rhombohedral Rb4SeTe [No. 166] | B3LYP | computed maximum gap around the Fermi energy: 2.893 eV | computed energy gap between occupied and unoccupied states: 2.893 eV
K2N2O5 [P1] | hybrid DFT (HSE06) | computed maximum gap around the Fermi energy: 4.301 eV | computed energy gap between occupied and unoccupied states: 4.301 eV